First-principles data

We ran r2SCAN ΔSCF on r2SCAN+rVV10 geometries on an O atom (in C3H11HfO3Si; bonded to H and Hf; accepting an H bond from O; one of 2 alike) of the adsorbed product of the step Hf-O-H* + SiMe3(NMe2) → Hf-O-SiMe3* + HNMe2 (earlier: HfCl4 binds at O-H and loses Cl as HCl, then H2O replaces the grafted group's Cl with OH, releasing HCl (three times)) on α-cristobalite SiO2(101) with 4.9 Q³ silanols/nm² (coverage 0.61 per nm²) (remark: its lab check passed, but had no case like this; the product may have lower forms) and found that its O 1s XPS peak position on a binding-energy scale zeroed at the adsorbate-free surface's vacuum level and calibrated with one measured line is 537.64 eV, its O 1s CLS relative to the substrate component is -0.33 eV, its O 1s initial-state shift vs. the substrate line is -0.30 eV and its O 1s final-state shift vs. the substrate line is -0.03 eV.